{"compound": "RuGe₂", "space_group": "I4/mcm, #140", "method": "DFT (LDA)", "volume [A^3/atom]": 15.2}
{"compound": "BiSbS₂F₂", "space_group": "Pmn2₁, #31", "method": "HSE06+D3(BJ)", "remark": "without LO-TO splitting", "highest phonon wavenumber at q = 0 (without LO–TO splitting) [cm^-1]": 364}
{"compound": "SnPb5Se6", "space_group": "P-31m", "method": "HISS", "calculated bandgap [eV]": 0.00}
{"compound": "HfCu2Al", "space_group": "P63/mmc", "method": "DFT-HSE06", "density of states within about 0.2 eV of the Fermi energy [states/eV per atom]": 0.231}